| compound | space group | method | density of states within about 0.2 eV of the Fermi level [states/eV per atom] |
|---|---|---|---|
| LaPtNAs | P4/nmm | DFT-PBEsol | 0.478 |